First-principles data

Crystal & Space group & Case & Functional & Remark & ω_max(Γ) [cm^-1] \\
\hline
ZrSe2 & P-3m1 & -1.5% uniaxial strain along [11-20] & PBE+D3(BJ) & without LO-TO splitting & 253 \\
intermetallic MoNi₂Cu & No. 225 & - & PET-OMat-S (machine-learned potential) & without LO-TO splitting & 232 \\